First-principles data

When a Sn dopant on an In site (Sn_In) (site 4 of 4) in tetragonal In7As5Sb2 [I-4m2] (1-in-14 replacement) is calculated with DFT-HSE06, the substitution energy E_sub is 1.1 eV.
We ran DFT (LDA) on a (0 0 1) slab of monoclinic KNO2 [P21/c] (film thickness 10.1 Å) and found that its conduction band minimum below the vacuum level is 2.7 eV.
When a thin film exposing the (110) face of GdAl (approx. thickness 8 Å, Ga instead of the outermost Al) is calculated with DFT-r2SCAN, the computed band gap Eg is 0.0 eV.
When a Sc dopant on a Zr site (Sc_Zr) (next to 4 Mg and 8 Zr) in tetragonal ordered Mg0.5Zn0.5Zr2 [P4/mmm] (1-in-16 replacement) is calculated with DFT-PBEsol, the substitution energy E_sub is -0.1 eV.
We ran rVV10 on monoclinic ordered GaTe0.25S0.75 [Cm] and found that its ΔEf is -0.6 eV atom⁻¹.
We ran DFT-PBEsol on tetragonal Ce2TeSeF2 [P4mm] and found that its volume is 21 Å³/atom.
When a Sc dopant on a Ca site (Sc_Ca) in trigonal ordered Sr0.5Ca0.5Si2 [P-3m1] (1-in-4 replacement) is calculated with DFT-PBEsol, the substitution energy E_sub is 0.2 eV.
In experiments on AuAl (phase not stated), the formation enthalpy is -18.5 kcal/mol (298 K). We ran rVV10 on orthorhombic AuAl [Pnma] and found that its ΔEf is -0.4 eV atom⁻¹.